{"compound": "monoclinic hafnium oxide", "system": "W at the Hf position next to Lu at the Hf position", "method": "HSE06", "magnetic moment (q = +1) [μ_B]": 0, "magnetic moment (q = 0) [μ_B]": 1, "magnetic moment (q = -1) [μ_B]": 2, "magnetic moment (q = -2) [μ_B]": 3}
{"compound": "wurtzite GaN", "space_group": "P63mc", "system": "Ge on Ga's site next to a vacancy of Ga", "method": "HSE06", "magnetic moment (q = 0) [μ_B]": 2, "magnetic moment (q = -1) [μ_B]": 1, "magnetic moment (q = -2) [μ_B]": 0}